Computed values

Pt$_{3}$ZrS$_{2}$Se$_{6}$ (space group #156) by DFT (LDA) → density of states N(E) averaged over approximately E$_{F}$ ± 0.4 eV 0.198 states/eV per atom
PtAu3 (space group C2/m) by DFT-PBEsol → density of states N(E) averaged over approximately E$_{F}$ ± 0.4 eV 0.328 states/eV per atom
Hf$_{3}$Te$_{2}$ (space group #139), Mg$_{Hf}$ (13-fold site), 1 of 15 replaced by r2SCAN+rVV10 → density of states N(E) averaged over approximately E$_{F}$ ± 0.4 eV 0.498 states/eV per atom
PdNi2Ge4 (space group R-3m), neutral Ge vacancy (10-fold site), 28-atom cell by DFT-r2SCAN → density of states N(E) averaged over approximately E$_{F}$ ± 0.4 eV 0.339 states/eV per atom
Fe2P-type Pd$_{2}$Si, Re$_{Si}$ (site 2 of 2), doped with 11.1% rhenium by rev-vdW-DF2 → density of states N(E) averaged over approximately E$_{F}$ ± 0.4 eV 0.339 states/eV per atom
NiAs-type NbS (space group #194) by DFT-HSE06 → density of states N(E) averaged over approximately E$_{F}$ ± 0.4 eV 0.503 states/eV per atom
GaZn$_{8}$Mg$_{3}$ (space group #8) by DFT (LDA) → density of states N(E) averaged over approximately E$_{F}$ ± 0.4 eV 0.273 states/eV per atom
Ga$_{3}$InN$_{3}$As (space group #8), P$_{N}$ (next to 3 Ga and 1 In), 1 of 12 replaced by rMS-RPBEl → density of states N(E) averaged over approximately E$_{F}$ ± 0.4 eV 0.070 states/eV per atom
Al$_{5}$PtMg (space group #123), Pb$_{Al}$ (11-fold site), 1 of 20 replaced by AM05 → density of states N(E) averaged over approximately E$_{F}$ ± 0.4 eV 0.344 states/eV per atom
Ba3Ti4O9 (space group R-3m), Na substituting for Ba (12-fold site), 1 in 6 by DFT-PBEsol → density of states N(E) averaged over approximately E$_{F}$ ± 0.4 eV 0.470 states/eV per atom, spin polarization ratio near the Fermi energy 12.53 %, net spin magnetic moment per cell 3.296 μ_B, maximum local spin moment 0.396 μ_B
Co$_{4}$ScMgB$_{4}$ (space group #123) by DFT-HSE06 → density of states N(E) averaged over approximately E$_{F}$ ± 0.4 eV 0.229 states/eV per atom
MgNi2Si2 (space group I4/mmm), Zn substituting for Si, 1 in 10 by DFT (LDA) → density of states N(E) averaged over approximately E$_{F}$ ± 0.4 eV 0.467 states/eV per atom
Ti2NbRh3 (space group P4/mmm) by DFT-PBEsol → density of states N(E) averaged over approximately E$_{F}$ ± 0.4 eV 0.951 states/eV per atom
AlGa$_{4}$Co (space group #140) by DFT-PBEsol → density of states N(E) averaged over approximately E$_{F}$ ± 0.4 eV 0.404 states/eV per atom
Cr$_{5}$Ge$_{3}$C (space group #193), B$_{C}$, doped with 25% boron by DFT-PBEsol → density of states N(E) averaged over approximately E$_{F}$ ± 0.4 eV 0.960 states/eV per atom, spin polarization ratio near the Fermi energy -0.27 %, net spin magnetic moment per cell 13.7 μ_B, maximum local spin moment 0.737 μ_B
VTi$_{2}$HfSe$_{8}$, 2D sheet by DFT-r2SCAN → density of states N(E) averaged over approximately E$_{F}$ ± 0.4 eV 0.287 states/eV per atom, spin polarization ratio near the Fermi energy 62.03 %, maximum local spin moment 1.405 μ_B